Simulation summary

crystal, symmetry, theory, remark, result
CsKVF7, Pmmn, r²SCAN+U, the crystal is unstable, decomposition energy per F2 released 2.12 eV per molecule
AgBaF6, C2/m, DFT-r2SCAN, -, decomposition energy per F2 released 0.79 eV per molecule; first-step weight loss due to F2 release 5.3 %